Computed values

We ran r²SCAN on LaRuGe in #129 and found that its unit-cell edge length a is 4.339 Å, its length of lattice vector c is 7.076 Å, its density is 7.795 g/cm^3, its average nearest-neighbor distance is 2.703 Å and its closest atom–atom distance is 2.518 Å.